First-principles data

A freestanding [001]-oriented nanowire, 0.64 nm in diameter, of Cu₃Al [Pmmn] (12-atom periodic unit of composition Al₃Cu₉, a shorter than b) was studied in PBEsol on rescaled r2SCAN geometries (remark: not checked against measurements; partly reconstructed from the ideal cut), where its per-atom excess energy E_exc vs. bulk (0 K) equals 0.954 eV/atom and its excess energy normalized by the nominal surface area at 0 K equals 2.04 J m⁻².

A freestanding [100]-oriented nanowire, 0.81 nm in diameter, of Al₃Hf [I4/mmm] (D022, Al₉Hf₃ per repeat unit, i.e. 12 atoms) was studied in PBEsol on rescaled r2SCAN geometries (remark: not checked against measurements), where its per-atom excess energy E_exc vs. bulk (0 K) equals 1.132 eV/atom and its excess energy normalized by the nominal surface area at 0 K equals 2.18 J m⁻².